First-principles data

## α-Al2O3, Ag replacing Al, charge -1, spin 1/2, about C1 symmetry, nucleus: O with 3 Al at 1.77 to 1.89 Å and 1 Ag at 2.10 Å, 2.1 Å from the atom with the most spin
DD-PBE0 on HSE06 geometries results
isotropic hyperfine parameter a for ¹⁷O: -7.96 MHz
¹⁷O anisotropic hfi parameter (A∥ − a)/2: -5.08 MHz
¹⁷O quadrupole coupling constant: 2.09 MHz
integrated spin magnetization in the atom's Voronoi volume: 0.022 electrons

## monoclinic HfO2 (space group P21/c), Os replacing Hf, charge 0, spin 1, about C1 symmetry, nucleus: O with 1 Os at 2.01 Å and 2 Hf at 2.11 to 2.16 Å, 2.01 Å from the atom with the most spin
PBEsol on HSE06 geometries results
isotropic hyperfine parameter a for ¹⁷O: -0.61 MHz
¹⁷O anisotropic hfi parameter (A∥ − a)/2: -6.70 MHz
¹⁷O quadrupole coupling constant: -4.23 MHz
integrated spin magnetization in the atom's Voronoi volume: 0.106 electrons